Computed values

r2SCAN+rVV10 gives GaGeTe₃ [Cmc2₁] a ħω_p (intraband, unscreened) of 2.20 eV, a lowest principal unscreened plasma frequency of 1.73 eV, a first (lowest) plasmon energy of 16.51 eV, a total solar absorptance of an opaque surface of 61 %, a fraction of daylight transmitted by a 10-nm-thick film of 39 % and a width of the hyperbolic region of 0.00 eV. r2SCAN meta-GGA predicts that DyPd₂Ge [Pnma] has a second-order elastic constant C11 of 176 GPa, a second-order elastic constant C12 of 105 GPa, a second-order elastic constant C13 of 104 GPa, a second-order elastic constant C22 of 218 GPa, a second-order elastic constant C23 of 92.8 GPa and a second-order elastic constant C33 of 172 GPa. r2SCAN meta-GGA predicts that MgZnSi₂O₆ [Pbca] has a mean Bader atomic volume of magnesium of 4.7 Å3, a mean Bader atomic volume of zinc of 10.2 Å3, a mean Bader atomic volume of silicon of 2.8 Å3 and a mean Bader atomic volume of oxygen of 14.6 Å3. r2SCAN meta-GGA gives LaYPdZn [Amm2] a closest Pd–Zn contact distance of 2.78 Å, a closest Y–Zn contact distance of 2.99 Å and a closest La–Pd contact distance of 3.04 Å. r2SCAN meta-GGA predicts that Cu₂NiSi [P4/mmm] has an interband contribution to ε_2 at 3 eV of 9.0 and an interband contribution to ε_2 at 5 eV of 8.5. r2SCAN+U predicts that BaTmFe4O7 [P21] has a closest Fe–O contact distance of 1.88 Å, a closest Tm–O contact distance of 2.20 Å and a closest Ba–O contact distance of 2.72 Å. r2SCAN meta-GGA predicts that Ca2PdCuSb2 [P-6m2] has a ħω_p (intraband, unscreened) of 3.71 eV, a lowest principal unscreened plasma frequency of 0.64 eV, a first (lowest) plasmon energy of 1.36 eV, a transparency window width above the plasmon energy of 0.00 eV, a total solar absorptance of an opaque surface of 55 % and a fraction of daylight transmitted by a 10-nm-thick film of 35 %. r2SCAN shifted to the HSE06 gap predicts that RhPTe [P2₁/c] has a static refractive index n(0) of 4.41, an electronic dielectric constant of 19.5, a refractive index at 589 nm of 5.02, an optical anisotropy Δn in the long-wavelength limit of 0.323, a birefringence (λ = 589 nm) of 0.813 and a photon energy at which the direct absorption coefficient reaches 1 μm⁻¹ of 1.07 eV.